Simulation summary

crystal & case & method & remark & log10 of the ratio of the uptake rate on Ru(0001) to that on SiOCH at 150 °C \\
\hline
bare Ru(0001) versus methylated amorphous SiO2 (a model of SiOCH), with 2.8 Si-CH3 and 1.4 OH per nm² & initial uptake of tricarbonyl(trimethylenemethane)ruthenium after the inhibitor pentanenitrile (100 Pa; a full layer wherever it stays), precursor at 10 Pa & transition-state theory on r2SCAN+rVV10 (no better than guessing on published processes) & this method missed its lab check on sticking probabilities; first steps on ideal surfaces, not a film's selectivity; one patch of a glass that a learned potential made; the slab may have a lower form; this approach missed its lab check on selectivity; uptake on Ru(0001) is rough; uptake on SiOCH may be too low & 4.5 \\